Calculations on monoclinic La3Sc5O12(010) surface [Pm, monoclinic] with DFT (r2SCAN) yield a surface energy of 1.30 J/m².
With DFT (r2SCAN), we obtain for Ba2YNbO6 [Fm-3m] a formation energy of -3.40 eV per atom.
Calculations on tetragonal Ga2GeTe [I-42d, tetragonal] with r²SCAN+rVV10 yield a density of 5.39 g/cm³, an energy above competing phases of -15 meV/atom and a cohesive energy of 3.38 eV/atom.
Calculations on rhombohedral ordered ScTe0.5Se0.5 [R3m, rhombohedral] with DFT (r2SCAN) yield a volume of 22.7 Å³ per atom.
Calculations on monoclinic CeY2Nb3O12 [C2/c, monoclinic] with hybrid DFT (HSE06) yield a calculated band gap with spin-orbit coupling of 2.69 eV.
With DFT (r2SCAN), we obtain for tetragonal CuBe2GaTe4 [I-4, tetragonal] a density of 5.51 g/cm³, an energy above competing phases of 14 meV/atom and a cohesive energy of 3.32 eV/atom.
Calculations on hexagonal Ba3O2(O2) [P63mc, hexagonal] with hybrid DFT (HSE06) yield a calculated least direct gap of 4.13 eV and a calculated band gap with spin-orbit coupling of 3.44 eV.
With DFT (r2SCAN), we obtain for CsTl3F4 [P4/nmm] an electronic permittivity by r2SCAN of 3.59.